r²SCAN+rVV10 run on Ru(0001) + (2×2)-O_hcp at θ = 1/4, reaction HfCp(NMe2)3 → Hf(NMe2)3* + C5H5* (HfCp(NMe2)3 = (cyclopentadienyl)tris(dimethylamido)hafnium), slab cell with a surface area of 1.01 nm² (remark: not checked against measurements) finished: energy of the adsorbed products relative to the separated reactants, with surface annealing = -2.83 eV
r²SCAN+rVV10 run on bare TiN(100), tricarbonyl(trimethylenemethane)ruthenium adsorbed on a full inhibitor layer of butanoic acid (bound by nPrCOOH → C4H7O2* + ½ H2; 5.6 per nm²), 1.78 nm² cell (remark: its electronic state is in doubt) finished: smallest separation between an O atom of the molecule and an H atom of an inhibitor = 2.52 Å, height of the precursor Ru atom above the topmost heavy atom of the undisturbed layer = 2.6 Å, net Bader charge on the adsorbed molecule = -0.01 e
r²SCAN+rVV10 run on OH-terminated amorphous HfO2 (6.7 OH nm⁻²), reaction O-H* + HfCl4 → O-HfCl3* + HCl at a full inhibitor layer of butyltrihydroxysilane (bound by Si(nBu)(OH)3 + OH* → SiC4H11O3* + H2O; 4.2 per nm²), less one molecule per cell,, slab cell with a surface area of 1.19 nm² (remark: not checked against measurements; from a constrained structure, not a true saddle; one patch of a glass that a learned potential made; the reference layer relaxed to a lower form) finished: transition-state level, with the zero of energy at the separated reactants = -0.57 eV, barrier height measured from the adsorbed state = 1.04 eV, ΔE_TS = E_TS(with inhibitor) − E_TS(without inhibitor), best site on each surface = 1.08 eV
r²SCAN+rVV10 run on bare W(110) slab, reaction Hf(NMe2)4 → Hf(NMe2)3* + NMe2* (Hf(NMe2)4 = tetrakis(dimethylamido)hafnium) at a full inhibitor layer of diethyl disulfide (bound by Et2S2 → 2 C2H5S*; 2.7 per nm²), less one molecule per cell,, slab cell with a surface area of 1.48 nm² (remark: an unconfirmed saddle; the inhibitors move aside, over an unknown barrier; the reference layer relaxed to a lower form) finished: transition-state Hf–N distance (reacting atoms) = 3.92 Å, transition-state N–W distance (reacting atoms) = 2.06 Å
HSE06-D3(BJ)//r²SCAN+rVV10 run on β-Si3N4(0001) with 6.0 OH and 6.0 NH per nm², carrying the product of Ru(chd)(CO)3 → Ru(chd)(CO)2* + CO, H2 adsorbed, slab cell with a surface area of 1.50 nm² (remark: not checked against measurements; the reference surface relaxed to a lower form; the slab has a lower form) finished: ΔE_ads for the molecularly adsorbed state (negative = stable) = -0.09 eV
transition-state theory on r²SCAN+rVV10 run on methylated amorphous SiO2 (a model of SiOCH), with 2.8 Si-CH3 and 1.4 OH per nm², carrying the product of O-H* + Mo(cht)(CO)3 → O-Mo(CO)3(cht·H)*, reaction Mo(CO)3(cht·H)* + H2 → MoH(CO)3(cht·H)* + H* (with that H on an atom that held the fragment), at a gas pressure of 10 Pa, in a 1.45 nm² simulation cell (remark: not checked against measurements; a higher saddle may lie on the way; one patch of a glass that a learned potential made; the precursor's own reaction is doubtful; the slab may have a lower form; with estimated vibrations) finished: log₁₀ of the Arrhenius prefactor for the surface reaction starting from the adsorbed state, in s⁻¹, at 250 °C = 10.0, decadic logarithm of the rate coefficient in s⁻¹ for reaction out of the adsorbed state at 250 °C = 0.4
rev-vdW-DF2//r²SCAN+rVV10 run on distorted bare cubic TaN(100) surface, reaction Hf(NEtMe)4 → Hf(NEtMe)3* + NEtMe* (Hf(NEtMe)4 = tetrakis(ethylmethylamido)hafnium), slab cell with a surface area of 1.54 nm² (remark: r2SCAN+rVV10 missed its lab check on barriers; a structure isn't fully relaxed; an approximate top, which may be no true saddle; its electronic state is in doubt; the ideal slab's distortion is peculiar to this cell) finished: barrier height measured from the adsorbed state = 0.61 eV, transition-state level, with the zero of energy at the separated reactants = -2.49 eV
transition-state theory on rev-vdW-DF2//r²SCAN+rVV10 run on bare Cu(111) slab, dicarbonyl(cyclopentadienyl)cobalt adsorbed on a full inhibitor layer of aniline (bound by aniline → C6H6N* + ½ H2; 5.4 per nm²), less one molecule per cell,, at a gas pressure of 10 Pa, in a 1.48 nm² simulation cell (remark: not checked against measurements; with estimated vibrations) finished: lg θ_eq for molecular adsorption at 250 °C, with no reactions considered = -10.2
r²SCAN+rVV10 run on OH-terminated amorphous Al2O3 (7.2 OH nm⁻²), reaction O-H* + MoO2(acac)2 → O-MoO2(acac)* + Hacac (MoO2(acac)2 = bis(acetylacetonato)dioxomolybdenum) at a full inhibitor layer of (dimethylamino)trimethylsilane (bound by SiMe3(NMe2) + H* → SiC3H9* + C2H7N; 2.7 per nm²), slab cell with a surface area of 1.11 nm² (remark: not checked against measurements; from a constrained structure, not a true saddle; one patch of a glass that a learned potential made; the slab has a lower form; the true top may be higher) finished: transition-state level, with the zero of energy at the separated reactants = 0.35 eV, barrier height measured from the adsorbed state = 1.25 eV
r²SCAN+rVV10 run on bare Co(0001) slab, (2,4-dimethylpentadienyl)(ethylcyclopentadienyl)ruthenium adsorbed, slab cell with a surface area of 0.84 nm² (remark: a lower, reacted state exists) finished: ΔE_ads for the molecularly adsorbed state (negative = stable) = -1.24 eV
optB88-vdW//r²SCAN+rVV10 run on amorphous MoO3 with 4.1 OH per nm² (a model of molybdenum's native oxide), reaction O-H* + Ru(EtCp)2 → O-Ru(EtCp)* + EtCpH (Ru(EtCp)2 = bis(ethylcyclopentadienyl)ruthenium) at a full inhibitor layer of bis(dimethylamino)dimethylsilane (bound by SiMe2(NMe2)2 + H* → SiC4H12N* + C2H7N; 2.0 per nm²), less one molecule per cell,, 1.46 nm² cell (remark: not checked against measurements; from a constrained structure, not a true saddle; one patch of a glass that a learned potential made) finished: transition-state level, with the zero of energy at the separated reactants = 0.50 eV, ΔE_TS = E_TS(with inhibitor) − E_TS(without inhibitor), best site on each surface = 0.86 eV